Computed values

At the transition-state theory on optB88-vdW//r2SCAN+rVV10 level, tetrakis(tert-butoxo)hafnium adsorbed on bare amorphous HfO2 (1.19 nm² cell) (remark: not checked against measurements; crowded by its periodic images; one patch of a glass that a learned potential made) shows a molecular desorption activation energy from the local Arrhenius slope at 250 °C of 3.55 eV, a base-10 logarithm of the rate constant for desorption of the intact molecule in s⁻¹ at 150 °C of -18.5, a base-10 logarithm of the rate constant for desorption of the intact molecule in s⁻¹ at 250 °C of -10.4, a base-10 logarithm of the rate constant for desorption of the intact molecule in s⁻¹ at 350 °C of -4.9 and a base-10 logarithm of the rate constant for desorption of the intact molecule in s⁻¹ at 450 °C of -1.0. According to transition-state theory on optB88-vdW//r2SCAN+rVV10, (1,3-cyclohexadiene)(p-cymene)ruthenium adsorbed on a full inhibitor layer of bis(dimethylamino)dimethylsilane (bound by SiMe2(NMe2)2 → SiC4H12N* + C2H6N*; 1.1 per nm²), less one molecule per cell, on bare TiN(100) surface (1.78 nm² of surface per supercell) (remark: not checked against measurements; with estimated vibrations) has a molecular desorption activation energy from the local Arrhenius slope at 250 °C of 1.37 eV, a base-10 logarithm of the rate constant for desorption of the intact molecule in s⁻¹ at 150 °C of 2.6, a base-10 logarithm of the rate constant for desorption of the intact molecule in s⁻¹ at 250 °C of 5.7 and a base-10 logarithm of the rate constant for desorption of the intact molecule in s⁻¹ at 350 °C of 7.8. According to transition-state theory on rev-vdW-DF2//r2SCAN+rVV10, dimethylbis(methylcyclopentadienyl)hafnium adsorbed on a full inhibitor layer of aniline (bound by aniline → C6H6N* + ½ H2; 1.9 per nm²) on clean Ru(0001) (1.57 nm² of surface per supercell) (remark: not checked against measurements; with estimated vibrations) has a molecular desorption activation energy from the local Arrhenius slope at 250 °C of 0.72 eV, a base-10 logarithm of the rate constant for desorption of the intact molecule in s⁻¹ at 150 °C of 9.8, a base-10 logarithm of the rate constant for desorption of the intact molecule in s⁻¹ at 250 °C of 11.4 and a base-10 logarithm of the rate constant for desorption of the intact molecule in s⁻¹ at 350 °C of 12.5. At the transition-state theory on rev-vdW-DF2//r2SCAN+rVV10 level, MoCl5 adsorbed on a full inhibitor layer of pinacolborane (bound by HBpin → BC6H12O2* + ½ H2; 2.7 per nm²) on clean W(110) (1.48 nm² of surface per supercell) (remark: not checked against measurements; each molecule is taken to wait as the bound ion; it binds more strongly between the inhibitors; the adsorbed precursor is ionized, so this holds only at about one per cell; with estimated vibrations) shows a molecular desorption activation energy from the local Arrhenius slope at 400 °C of 1.66 eV, a base-10 logarithm of the rate constant for desorption of the intact molecule in s⁻¹ at 250 °C of 0.8, a base-10 logarithm of the rate constant for desorption of the intact molecule in s⁻¹ at 400 °C of 4.4 and a base-10 logarithm of the rate constant for desorption of the intact molecule in s⁻¹ at 550 °C of 6.6. At the transition-state theory on ωB97M-V//r2SCAN+rVV10 level, tricarbonyl(trimethylenemethane)ruthenium adsorbed on a full inhibitor layer of (dimethylamino)dimethyl(3,3,3-trifluoropropyl)silane (bound by SiMe2(C2H4CF3)(NMe2) + H* → SiC5H10F3* + C2H7N; 2.1 per nm²) on a-SiO2 (4.1 OH/nm²) (1.45 nm² of surface per supercell) (remark: not checked against measurements; one patch of a glass that a learned potential made; the slab has a lower form; with estimated vibrations) shows a molecular desorption activation energy from the local Arrhenius slope at 250 °C of 0.54 eV, a base-10 logarithm of the rate constant for desorption of the intact molecule in s⁻¹ at 150 °C of 11.2 and a base-10 logarithm of the rate constant for desorption of the intact molecule in s⁻¹ at 250 °C of 12.4. According to transition-state theory on r2SCAN+rVV10, HfCl4 adsorbed on a full inhibitor layer of aniline (bound by aniline + OH* → C6H6N* + H2O; 3.3 per nm²), less one molecule per cell, on hexagonal La2O3(0001) surface with a hydroxyl density of 10.0 OH/nm² (1.20 nm² of surface per supercell) (remark: not checked against measurements; the slab has a lower form; the surface has many forms, and lower ones may exist; with estimated vibrations) has a molecular desorption activation energy from the local Arrhenius slope at 250 °C of 1.69 eV, a log10 A (s⁻¹), molecular desorption, 250 °C of 19.2, a base-10 logarithm of the rate constant for desorption of the intact molecule in s⁻¹ at 150 °C of -1.0, a base-10 logarithm of the rate constant for desorption of the intact molecule in s⁻¹ at 250 °C of 2.9 and a base-10 logarithm of the rate constant for desorption of the intact molecule in s⁻¹ at 350 °C of 5.5. According to transition-state theory on rev-vdW-DF2//r2SCAN+rVV10, MoO2Cl2 adsorbed on θ-TaN(0001) with every next-layer N site taken by NH (0.89 nm² of surface per supercell) (remark: not checked against measurements; crowded by its periodic images; its electronic state is in doubt; the adsorbed molecule is an ion) has a molecular desorption activation energy from the local Arrhenius slope at 250 °C of 0.57 eV, a base-10 logarithm of the rate constant for desorption of the intact molecule in s⁻¹ at 150 °C of 9.2, a base-10 logarithm of the rate constant for desorption of the intact molecule in s⁻¹ at 250 °C of 10.5, a base-10 logarithm of the rate constant for desorption of the intact molecule in s⁻¹ at 350 °C of 11.4 and a base-10 logarithm of the rate constant for desorption of the intact molecule in s⁻¹ at 450 °C of 12.0. According to transition-state theory on optB88-vdW//r2SCAN+rVV10, MoO2Cl2 adsorbed on bare Cu(110) (1.08 nm² cell) (remark: not checked against measurements; a structure isn't fully relaxed) has a molecular desorption activation energy from the local Arrhenius slope at 250 °C of 1.93 eV, a base-10 logarithm of the rate constant for desorption of the intact molecule in s⁻¹ at 150 °C of -5.4, a base-10 logarithm of the rate constant for desorption of the intact molecule in s⁻¹ at 250 °C of -1.0, a base-10 logarithm of the rate constant for desorption of the intact molecule in s⁻¹ at 350 °C of 2.0 and a base-10 logarithm of the rate constant for desorption of the intact molecule in s⁻¹ at 450 °C of 4.1. At the transition-state theory on ωB97M-V//r2SCAN+rVV10 level, H2O adsorbed on a full inhibitor layer of ethanol (bound by EtOH + OH* → C2H5O* + H2O; 3.4 per nm²) on amorphous WO3, OH coverage 4.1 nm⁻² (native WOx model) (1.46 nm² of surface per supercell) (remark: r2SCAN+rVV10 missed its lab check on layers' densities and losses; one patch of a glass that a learned potential made) shows a molecular desorption activation energy from the local Arrhenius slope at 250 °C of 0.40 eV, a base-10 logarithm of the rate constant for desorption of the intact molecule in s⁻¹ at 150 °C of 11.6 and a base-10 logarithm of the rate constant for desorption of the intact molecule in s⁻¹ at 250 °C of 12.6. According to transition-state theory on r2SCAN+rVV10, bis(ethylcyclopentadienyl)ruthenium adsorbed on a full inhibitor layer of aniline (bound by aniline → C6H6N* + ½ H2; 3.0 per nm²) on clean Rh(111) (0.99 nm² of surface per supercell) (remark: not checked against measurements; crowded by its periodic images; r2SCAN+rVV10's magnetism here may be an artefact; with estimated vibrations) has a molecular desorption activation energy from the local Arrhenius slope at 250 °C of 1.06 eV, a log10 A (s⁻¹), molecular desorption, 250 °C of 18.2, a base-10 logarithm of the rate constant for desorption of the intact molecule in s⁻¹ at 150 °C of 5.6, a base-10 logarithm of the rate constant for desorption of the intact molecule in s⁻¹ at 250 °C of 8.0 and a base-10 logarithm of the rate constant for desorption of the intact molecule in s⁻¹ at 350 °C of 9.7. At the transition-state theory on optB88-vdW//r2SCAN+rVV10 level, H2 adsorbed on Si(100)-(2×1), with one H on each dimer atom, carrying the product of Mo(MeCp)(CO)2(NO) → Mo(MeCp)(CO)(NO)* + CO (1.18 nm² of surface per supercell) (remark: not checked against measurements) shows a molecular desorption activation energy from the local Arrhenius slope at 250 °C of 0.01 eV, a base-10 logarithm of the rate constant for desorption of the intact molecule in s⁻¹ at 150 °C of 11.8, a base-10 logarithm of the rate constant for desorption of the intact molecule in s⁻¹ at 250 °C of 11.8, a base-10 logarithm of the rate constant for desorption of the intact molecule in s⁻¹ at 350 °C of 11.8 and a base-10 logarithm of the rate constant for desorption of the intact molecule in s⁻¹ at 450 °C of 11.8. At the transition-state theory on r2SCAN+rVV10 level, tetrakis(ethylmethylamido)hafnium adsorbed on Mo(110), with half a layer of O in threefold hollows (2×1) (1.12 nm² cell) (remark: not checked against measurements; crowded by its periodic images) shows a molecular desorption activation energy from the local Arrhenius slope at 250 °C of 2.78 eV, a log10 A (s⁻¹), molecular desorption, 250 °C of 24.1, a base-10 logarithm of the rate constant for desorption of the intact molecule in s⁻¹ at 150 °C of -9.0, a base-10 logarithm of the rate constant for desorption of the intact molecule in s⁻¹ at 250 °C of -2.7, a base-10 logarithm of the rate constant for desorption of the intact molecule in s⁻¹ at 350 °C of 1.6 and a base-10 logarithm of the rate constant for desorption of the intact molecule in s⁻¹ at 450 °C of 4.7.